Computed values

Compound; Space group; System; Theory; Lowest barrier to long-range interstitial Cu migration with the HSE06 hybrid functional [eV]
hafnium germanate; I4₁/a; -; a search for hops corrected in HSE06 (with a learned potential, which alone relaxed some or all structures); 0.832
olivine-type calcium orthogermanate; -; ion: Cu, by: interstitial, directions: 1; HSE06 (on a learned potential's structures, which DFT didn't relax again where its forces were small, with any size correction from that potential's own relaxations, and in HSE06's lattice); 0.307
double perovskite Ca₂CrWO₆; -; -; a search for hops corrected in HSE06 (with a learned potential, which alone relaxed some or all structures); 0.614
Y2Mn2O7; Fd-3m; -; a search for hops corrected in HSE06 (with a learned potential, which alone relaxed some or all structures); 1.975